Calculated properties

compound; symmetry; system; theory; remark; result
NaO4Pd3; Pm-3n; Pd_Na×, 32-atom supercell; r²SCAN; -; "average displacement of first-nearest-neighbor atoms away from the defect site -0.090 angstrom; displacement d_max of the most displaced host atom 0.090 angstrom"
AlGa5N6(10-10) slab; P31m; t_film = 14.3 Å; GGA-PBEsol; -; E_vac − E_CBM 3.9 eV
GeNiPdSi(100) slab; Pmn21; t_film = 8.4 Å; GGA-PBE; -; work function Φ 4.6 eV
C40 VSi2; P6422; (0001) surface, 10.6 Å film; r²SCAN; doubtful: it includes the strain energy of another functional's geometry; E_surf 2.1 J m-2